Computed values

Calculations on rhombohedral Ba₂PdGaAl₆ in R3̄m with r2SCAN yield an ε″ (interband, 0.5 eV) of 40, an ε″ (interband, 0.75 eV) of 36, an ε″ (interband, 1 eV) of 24, an ε″ (interband, 1.25 eV) of 21, an ε″ (interband, 1.5 eV) of 25 and an ε″ (interband, 2 eV) of 28.

With r2SCAN, we obtain for Mg2Ag8Al in Immm an ε″ (interband, 3 eV) of 5.9 and an ε″ (interband, 5 eV) of 3.6.

With r2SCAN, we obtain for tetragonal Ti₄MnIr in P4/mmm an ε″ (interband, 3 eV) of 18 and an ε″ (interband, 5 eV) of 11.

With r2SCAN, we obtain for tetragonal MoRh in P4/mmm an ε″ (interband, 3 eV) of 29 and an ε″ (interband, 5 eV) of 11.

Calculations on tetragonal SrRu₂Zn₂C in P4/mmm with r2SCAN yield an ε″ (interband, 3 eV) of 12 and an ε″ (interband, 5 eV) of 5.5.

Calculations on La4RhZn3 in P4/mmm with r2SCAN yield an ε″ (interband, 3 eV) of 9.3 and an ε″ (interband, 5 eV) of 7.0.

Calculations on tetragonal Mg₂ZrIn₄ in I4/mmm with r2SCAN yield an ε″ (interband, 0.5 eV) of 16, an ε″ (interband, 0.75 eV) of 13, an ε″ (interband, 1 eV) of 21, an ε″ (interband, 1.25 eV) of 29, an ε″ (interband, 1.5 eV) of 31 and an ε″ (interband, 2 eV) of 31.

Calculations on tetragonal ThOs₂Ge₂ in I4/mmm with r2SCAN yield an ε″ (interband, 0.5 eV) of 24, an ε″ (interband, 0.75 eV) of 23, an ε″ (interband, 1 eV) of 16, an ε″ (interband, 1.25 eV) of 15, an ε″ (interband, 1.5 eV) of 10 and an ε″ (interband, 2 eV) of 10.